Calculated properties

[PBEsol] Zr3Al (Pm-3m), Zr self-interstitial (remark: not checked against measurements; its lowest form is Zr on Al's site plus Al interstitial): E_f,eff (300 °C, stoichiometric composition) = 4.39 eV, E_b for Zr on Al's site and Al interstitial (isolated defects minus complex) = 0.52 eV
[ωB97M-V//ωB97X-D3(BJ) (ωB97X-V for some structures)] gas-phase formation of MoO(SiH3)Cl3 and HCl from MoOCl4 and SiH4 by silylation: Eckart tunnelling correction κ for the highest-energy TS at 100 °C = 1.6, Eckart tunnelling correction κ for the highest-energy TS at 200 °C = 1.3, Eckart tunnelling correction κ for the highest-energy TS at 300 °C = 1.2, Eckart tunnelling correction κ for the highest-energy TS at 400 °C = 1.1
[r2SCAN] cubic Y2O3, W at an interstitial site: Bader charge on W for defect charge state q = 0 = 0.56 e
[LAK on r²SCAN geometries] amorphous indium gallium zinc oxide with an atomic ratio of In:Ga:Zn = 5:1:3, In atom (bonded to 5 O and 1 H; to 5 O without the defect; 2.05 Å from the defect) at interstitial H (charge -1; as H on metal; nearest metals In at 2.0 Å, In at 2.1 Å, In at 2.3 Å, Zn at 2.8 Å and Ga at 3.4 Å) (remark: such values missed their lab check, which had only other elements; a learned potential made the glass; usually not the lowest form at this charge): nuclear quadrupole interaction constant C_Q(¹¹⁵In) = -125 MHz
[LC-ωPBE-D3(BJ)/SMD//B3LYP-D4] the aqueous oxidation of the Ga-As bond of Ga(OH)2(H2O)-AsH2 (a cluster model of GaAs) by H2O2, 4 further explicit waters, etchant at 1 mol/L, multistep oxidation (remark: this method missed its lab check; includes the metal's uptake of water; the metal may hold too few waters): ΔG of the reactant complex vs. separated reactants (25 °C) = -6.1 kJ mol⁻¹, Gibbs energy of the first transition state relative to the separated reactants (As-O forms, O-O breaks and 2 H transfers, 25 °C) = 121.0 kJ/mol, Gibbs energy of the first intermediate relative to the separated reactants (with the bond whole and no new group other than water on the metal after the oxidant has split, 25 °C) = -260.0 kJ/mol, ΔG(separated reactants → TS2) at 25 °C with 2 H transfers in TS2 = -262.2 kJ mol⁻¹, Gibbs energy of the second intermediate relative to the separated reactants (with the bond whole and no new group other than water on the metal after the oxidant has split, 25 °C) = -290.5 kJ/mol, Gibbs energy of the third transition state relative to the separated reactants (Ga-O forms and Ga-As breaks, 25 °C) = -275.8 kJ/mol
[r2SCAN] amorphous In-Ga oxide (In:Ga = 1:1), O atom (neighbours Ga at 1.82 Å (which has 4 O), In at 2.13 Å (5 O), In at 2.34 Å (6 O); 3.25 Å from the defect) at an O vacancy holding two H (charge 0; as two H on metals; the missing O was bonded to 2 In and 1 Ga; nearest metals Ga at 1.9 Å, In at 2.1 Å, In at 2.2 Å, Ga at 3.6 Å and In at 3.7 Å) (remark: such values missed their lab check; a learned potential made the glass; the sign means little, as η is near 1): NQCC C_Q for ¹⁷O = -3.89 MHz, quadrupole asymmetry parameter η = 0.90
[a collision-limit estimate on ωB97M-V//PBE0-D3(BJ)] gas-phase reaction FeI2 → FeI + I (remark: not checked against measurements; unsure, as CCSD(T) disagrees; a ground state's spin is unsure): upper limit of log10 k∞ (k∞ in s⁻¹) at 200 °C = -17.0, upper limit of log10 k∞ (k∞ in s⁻¹) at 300 °C = -11.2, upper limit of log10 k∞ (k∞ in s⁻¹) at 400 °C = -7.1
[PBE0-D3(BJ)] gas-phase reaction SiH(NMe2)3 → SiH(NMe2)2 + NMe2: Si-N internuclear distance to the outgoing ligand in the undissociated reactant = 1.720 angstrom, total Wiberg-Mayer bond order to the dissociating ligand = 0.83, relaxed force constant of the breaking bond = 409 N/m, Bader charge of the leaving ligand in the reactant = -0.79 e, vertical bond dissociation energy, electronic energy only = 400 kJ mol⁻¹